DFT results

When the (101̄0)-plane 180° domain wall of wz-BeO (the zigzag inversion boundary IDB*, at -4% biaxial strain across the polar axis) is calculated with r²SCAN+rVV10 (remark: this method missed its lab check), the expansion across the wall is 1 pm.
When the 180° domain wall on (31-40) in wurtzite CuI (an IDB* with a kink every 3½ cells, whose step moves those kinks, at -3% biaxial strain across the polar axis) is calculated with r²SCAN+rVV10 (remark: this method missed its lab check), the expansion across the wall is -12 pm.
We ran r²SCAN+rVV10 on the 180° domain wall on (10-10) in wurtzite ZnSe (the zigzag inversion boundary IDB*, at -3% biaxial strain across the polar axis) (remark: this method missed its lab check) and found that its expansion across the wall is 7 pm.
We ran r²SCAN+rVV10 on the (314̄0)-plane 180° domain wall of wz-BN (an IDB* with a kink every 3½ cells, whose step moves those kinks, at +4% biaxial strain across the polar axis) (remark: this method missed its lab check) and found that its expansion across the wall is 4 pm.
When the (112̄0)-plane 180° domain wall of wz-ZnS (the armchair inversion boundary, at -4% biaxial strain across the polar axis) is calculated with r²SCAN+rVV10 (remark: this method missed its lab check), the expansion across the wall is 10 pm.
When the (213̄0)-plane 180° domain wall of wz-GaN (an IDB* with a kink every 2½ cells, whose step moves those kinks, at -1% biaxial strain across the polar axis) is calculated with r²SCAN+rVV10 (remark: this method missed its lab check), the expansion across the wall is 5 pm.
We ran r²SCAN+rVV10 on the (112̄0)-plane 180° domain wall of wz-ZnO (the armchair inversion boundary) (remark: this method missed its lab check) and found that its expansion across the wall is 8 pm.
We ran r²SCAN+rVV10 on the 180° domain wall on (11-20) in wurtzite AlN (the armchair inversion boundary, at +2% biaxial strain across the polar axis) (remark: this method missed its lab check) and found that its expansion across the wall is 4 pm.